Calculated properties

| Formula | Symmetry | Case | Method | Computed band gap Eg [eV] |
|---|---|---|---|---|
| InAlSe₂ | R3m, no. 160 | (112̄0) facet, slab thickness = 3.7 Å | PBEsol | 0.81 |
| Pd₄In₃Al | P4/mmm, no. 123 | (110) facet, slab thickness = 6.6 Å | HSE06 | 0.00 |